Calculated properties

| crystal | space group | functional | result |
|---|---|---|---|
| TlHfSe2F | P2_1/m, monoclinic | r²SCAN+rVV10 | volume 24 Å³/atom |
| Nb2Te9 | P-1 | r²SCAN+rVV10 | bulk modulus 19 GPa |